rev-vdW-DF2//r2SCAN+rVV10 predicts that the reaction aniline → C6H6N* + H* (by C-H scission) on Ru(0001), with a full layer of H in fcc hollows (1.01 nm² cell) (remark: not checked against measurements) has a reaction energy (from the separated reactants to the adsorbed products, with the surface annealed) of 1.28 eV.
r2SCAN+rVV10//rev-vdW-DF2 gives the reaction MoO2F* → MoOF* + O* on Mo(111) (remark: this method puts whole depositions too far uphill) a reaction energy (each species adsorbed separately) of 0.51 eV.
rev-vdW-DF2 predicts that the reaction C2H4* → 2 CH2* on Al-terminated γ-TiAl(110) (remark: not checked against measurements) has a reaction energy (each species adsorbed separately) of -1.06 eV.
optB88-vdW//rev-vdW-DF2 gives cleavage of nitrogen from surface-bound CHCHN, with C$_{2}$H$_{2}$ and N both staying adsorbed, on NiSi$_{2}$(111) terminated by silicon (remark: not checked against measurements) a reaction energy (each species adsorbed separately) of 1.03 eV.
rev-vdW-DF2 predicts that the reaction MoO(NH2)Cl2* → MoOCl2* + NH2* on Mo/N-terminated β-Mo2N(001) (remark: this method puts whole depositions too far uphill) has a reaction energy (each species adsorbed separately) of 0.83 eV.
RPBE//rev-vdW-DF2 predicts that the loss of one H atom from adsorbed CH$_{3}$CH$_{2}$C(O)CHCHCHCH to the Ir(111) surface, leaving CH$_{3}$CHC(O)CHCHCHCH* and H* (remark: not checked against measurements) has a reaction energy (each species adsorbed separately) of -0.01 eV.
rev-vdW-DF2 predicts that the reaction CH$_{2}$NC* → CH$_{2}$* + CN* on Ni-terminated δ-Ni$_{2}$Si(100) (axes b < a < c) (remark: not checked against measurements) has a reaction energy (each species adsorbed separately) of -0.30 eV.
RPBE//rev-vdW-DF2 gives OC(O)C(O)CC(O)O* → CC(O)C(O)O* + CO$_{2}$* on Cu(111) (remark: not checked against measurements) a reaction energy (each species adsorbed separately) of -0.57 eV.
optB88-vdW//rev-vdW-DF2 predicts that the reaction CH3* → CH2* + H* on N/Ti-terminated TiN(100) (remark: not checked against measurements) has a reaction energy (each species adsorbed separately) of 1.57 eV.
rev-vdW-DF2 predicts that the loss of one H atom from adsorbed CH$_{3}$CH$_{2}$CH$_{3}$ to the Rh(111) surface, leaving CH$_{3}$CH$_{2}$CH$_{2}$* and H* (remark: not checked against measurements) has a reaction energy (each species adsorbed separately) of 0.07 eV.
RPBE//rev-vdW-DF2 gives the reaction HI* + F* → HF* + I* on W(110) (remark: not checked against measurements) a reaction energy (each species adsorbed separately) of -0.90 eV.
optB88-vdW//rev-vdW-DF2 gives the reaction CH2CCH* → CH2CC* + H* on Al/Ir-terminated IrAl(110) (remark: not checked against measurements) a reaction energy (each species adsorbed separately) of 0.59 eV.
rev-vdW-DF2 gives CH$_{3}$N(C)CH$_{2}$CH$_{2}$N(C)CH$_{2}$(a) → CH$_{3}$N(C)CH$_{2}$CH$_{2}$NC(a) + CH$_{2}$(a), CoAl(110), Al/Co termination (remark: not checked against measurements) a reaction energy (each species adsorbed separately) of -0.48 eV.
RPBE//rev-vdW-DF2 predicts that the loss of one H atom from adsorbed CH$_{2}$OH to the Co(0001) surface, leaving CHOH* and H* (remark: not checked against measurements) has a reaction energy (each species adsorbed separately) of -0.21 eV.
ωB97M-V//r2SCAN+rVV10 predicts that the reaction H* + H* → H2(g) (recombinative desorption) at two neighbouring rebonded atoms at a step's foot (Si-H and Si-H) on Si(001)-(2×1):H with rebonded SB steps (slab model with a 4.73 nm² lateral cell) (remark: not checked against measurements) has a reaction energy (to the separated products) of 2.73 eV, a reaction energy (to the adsorbed products, before desorption) of 2.65 eV and a desorption energy of the gaseous product of 0.08 eV.
HSE06-D3(BJ)//r2SCAN+rVV10 predicts that the reaction O-H* + Hf(OiPr)4 → O-Hf(OiPr)3* + iPrOH (Hf(OiPr)4 = tetraisopropoxohafnium) on a-SiO$_{2}$ with an OH site density of 4.1 sites/nm² (1.45 nm² of surface per supercell) (remark: not checked against measurements; one patch of a glass that a learned potential made; the slab has a lower form) has a reaction energy (from the separated reactants to the adsorbed products) of -2.17 eV, a reaction energy (from the separated reactants to the separated products) of -1.34 eV and a desorption energy of the gaseous product of 0.83 eV.
r2SCAN+rVV10//rev-vdW-DF2 gives the reaction CNH* → NH* + C* on Si-terminated hexagonal MoSi2(10-11) (remark: not checked against measurements) a reaction energy (each species adsorbed separately) of -0.60 eV.
rev-vdW-DF2//r2SCAN+rVV10 predicts that the reaction HfCp2Me2 → Hf(C5H5)2Me* + Me* (with one of the surface's OH pulled off it and onto the Hf in the product's settled form, so that the unit has no bond to the surface; HfCp2Me2 = bis(cyclopentadienyl)dimethylhafnium) on Cu$_{2}$O(100) with a bridging OH density of 5.6 nm⁻², as a model of the native oxide on Cu (1.43 nm² of surface per supercell) (remark: not checked against measurements; a product has no bond to the surface, and might desorb) has a reaction energy (from the separated reactants to the adsorbed products, with the surface annealed) of -1.65 eV.
r2SCAN+rVV10 predicts that the reaction Si-O + H2O → Si-OH + H-O of one molecule with one Si-O bond in Na$_{2}$Si$_{2}$O$_{5}$ (amorphous) (avg. over 3 typical bond sites) (remark: this method missed its lab check on reaction energies; a learned potential made the glass; the search is unsure in glasses with a metal; at some sites the attacked bond doesn't fully break; at some sites it includes a lasting rearrangement of the glass) has a reaction energy (from the free gas and the empty glass, negative if favourable) of -0.02 eV.
optB88-vdW//rev-vdW-DF2 predicts that the reaction CH3CHCH3* → CH3CCH3* + H* on Si-terminated C49-TiSi2(021) (axes a < c < b) (remark: not checked against measurements) has a reaction energy (each species adsorbed separately) of 0.61 eV.
rev-vdW-DF2 predicts that the reaction Ta(NH3)F* → Ta(NH2)(HF)* on N-terminated ε-TaN(10-11) (remark: this method puts whole depositions too far uphill) has a reaction energy (each species adsorbed separately) of 1.50 eV.
rev-vdW-DF2 on r2SCAN+rVV10 geometries predicts that the reaction Si-O + HF → Si-F + H-O of one molecule with one Si-O bond in Si$_{4}$O$_{5}$N$_{2}$ (amorphous) (single typical site: bond length 1.59 Å, Si under attack with 4 O neighbors, departing O with 2 Si neighbors and a bond angle of 128°) (remark: the same calculation in r2SCAN+rVV10 missed its lab check on reaction energies; a learned potential made the glass; the attacked bond doesn't fully break) has a reaction energy (from the free gas and the empty glass, negative if favourable) of 0.67 eV.
RPBE//rev-vdW-DF2 gives the reaction SiHCH2CHCH2* → CH2CHCH2* + SiH* on Si-terminated IrSi(011) (axes b < a < c) (remark: not checked against measurements) a reaction energy (each species adsorbed separately) of -0.12 eV.
rev-vdW-DF2 on r2SCAN+rVV10 geometries gives the reaction Si-N + H2 → Si-H + H-N of one molecule with one Si-N bond in non-crystalline SiCN hydrogenated to 39 at.% H (cell formula Si$_{36}$N$_{22}$C$_{28}$H$_{54}$) (for scission of one 1.75 Å bond chosen for a low saddle-point energy, between the attacked Si (bonded to 2 N, 2 C) and the leaving N (bonded to 1 H, 2 Si, at 108° and 115° to the bond)) (remark: the same calculation in r2SCAN+rVV10 missed its lab check on reaction energies; the glass is a bond-switching model; the attacked bond doesn't fully break) a reaction energy (from the free gas and the empty glass, negative if favourable) of 0.90 eV.
r2SCAN+rVV10//rev-vdW-DF2 predicts that the reaction HCl* → Cl* + H* on Ni/Si-terminated NiSi(111) precovered with 2.6 Si per nm² (slab area 1.16 × 10⁻¹⁴ cm² per cell) (remark: not checked against measurements) has a reaction energy (each species adsorbed separately) of -1.53 eV.
rev-vdW-DF2//r2SCAN+rVV10 gives the reaction MoO2Cl2 → MoO2Cl* + Cl* at a full inhibitor layer of bis(dimethylamino)dimethylsilane (bound by SiMe2(NMe2)2 → SiC6H17N2* + ½ H2; 1.2 per nm²) on bare Pt(111) slab (1.67 nm² of surface per supercell) (remark: not checked against measurements) a reaction energy (from the separated reactants to the adsorbed products) of -1.99 eV.
rev-vdW-DF2//r2SCAN+rVV10 predicts that the reaction [C6H13S]* + HfCl4 → Cl* + [C6H13S]HfCl3 at a full inhibitor layer of hexanethiol (bound by HexSH + OH* → C6H13S* + H2O; 4.2 per nm²) on a-HfO$_{2}$ with an OH site density of 6.7 sites/nm² (1.19 nm² of surface per supercell) (remark: not checked against measurements; in the adsorbed product the ligand only bridges to the surface; one patch of a glass that a learned potential made; other bonds change too) has a reaction energy (from the separated reactants to the adsorbed products) of -0.27 eV.
ωB97M-V//r2SCAN+rVV10 with a CCSD(T) cluster correction predicts that the etch step (*N)SiF3 + NH3(g) → *NH + SiF3(NH2)(g) (NH3 breaking the last Si-N back bond; once the site has reacted with 2 HF) on β-Si$_{3}$N$_{4}$(0001) with a NH$_{2}$ coverage of 6.0 nm⁻² and a NH coverage of 6.0 nm⁻² (periodic surface cell, 1.50 nm² in area) (remark: not checked against measurements; the by-product is still bonded) has a reaction energy (from the separated reactants to the adsorbed products, before desorption) of -0.07 eV and a desorption energy of the gaseous product of 0.30 eV.
rev-vdW-DF2 gives cleavage of hydrogen from surface-bound CHOH, with COH and H both staying adsorbed, on Mo$_{5}$Si$_{3}$(110) terminated by silicon (remark: not checked against measurements) a reaction energy (each species adsorbed separately) of -0.55 eV.
PBE0-D3(BJ) on r2SCAN+rVV10 geometries gives the reaction Si-F + H2 → Si-H + HF of one molecule with one Si-F bond in fluorosilicate glass (SiOF) with 7% F (modelled as Si36F8O68) (at one 1.59 Å bond picked for a low transition state, with the attacked Si bonded to F at 1.59, O at 1.61, O at 1.61 and O at 1.61 Å, and the leaving F to 1 Si) (remark: the same calculation in r2SCAN+rVV10 missed its lab check on reaction energies; the glass is a bond-switching model) a reaction energy (from the free gas and the empty glass, with the by-product removed to the gas, negative if favourable) of 1.28 eV.
optB88-vdW//rev-vdW-DF2 predicts that CH$_{3}$C* dissociation to CH$_{2}$C* + H* on the Al$_{3}$Sc(111) surface exposing both Al and Sc (remark: not checked against measurements) has a reaction energy (each species adsorbed separately) of -0.10 eV.
RPBE//rev-vdW-DF2 predicts that cleavage of bromine from surface-bound TaBr$_{2}$, with TaBr and Br both staying adsorbed, on TaSi$_{2}$(10$\bar{1}$2) terminated by silicon (remark: this method puts whole depositions too far uphill) has a reaction energy (each species adsorbed separately) of -0.15 eV.